First-principles data

Crystal, Space group, Case, Theory, Remark, Result
In₇Rh₄Y₃, #2, -, HSE06 hybrid DFT, -, density of states within about 0.4 eV of the Fermi level 0.440 states/eV per atom
Ba2ZnAl2, C2/m, "Hg substituting for Zn, 1 in 7", DFT (PBEsol), -, substitution energy -0.48 eV
CoMnSi₂, #12, -, HSE06 hybrid DFT, -, calculated band gap 0.00 eV
Cu₂Pt(0 0 1) surface, #141, film thickness 22.3 Å, DFT (PBEsol), -, surface energy 2.05 J/m2
YLaSbO₂(1 0 0) surface, #107, film thickness 9.8 Å, r2SCAN meta-GGA, -, mean distance to the nearest neighbour 2.415 Å; distance between the film's outermost nuclei 8.022 Å; shortest distance between two atoms 2.088 Å
NiRu₂V, #123, -, PET-OMat-S (machine-learned potential), -, volume 12.8 Å³/atom
MoV₂Nb, #123, -, DFT (PBEsol), -, volume 14.6 Å³/atom
Pt₄BaSi₄(1 0 0) surface, #87, film thickness 16.9 Å, optPBE-vdW, -, work function 4.41 eV
Hg₃Sr, #194, -, r2SCAN meta-GGA, -, volume 27.4 Å³/atom
Ni₅Ru₄V₄(1 0 0) surface, #87, film thickness 9.2 Å, DFT-LDA, -, work function 4.08 eV
defect chalcopyrite cobalt thiogallate, -, "In substituting for Co, 20% In-doped", PBEsol+SOC, -, net spin moment of the cell 10.99 μB; largest spin moment on one atom 2.113 μB
Al₃Pt₃Zr₂Hf, #38, -, DFT (PBEsol), -, volume 17.3 Å³/atom
Ga₂VZr₆, -, "film, in (10-10) orientation,, approximately 13 Å thick, indexed in the ordered unit cell, with In on the outermost Ga sites", HSE06 hybrid DFT, -, calculated band gap 0.00 eV
AlGa₄N₂As₃(11-20) surface, #160, film thickness 7.3 Å, DFT-LDA, -, ionization potential 5.30 eV
cerium disulfide (CeS₂), #129, "(1 0 0) surface plane, film thickness 16.0 Å", r²SCAN+SOC, doubtful: it includes the strain energy of another functional's geometry, surface energy 0.28 J/m2
KCs₂I₃(11-20) surface, #164, film thickness 5.2 Å, r2SCAN meta-GGA, -, calculated band gap 4.45 eV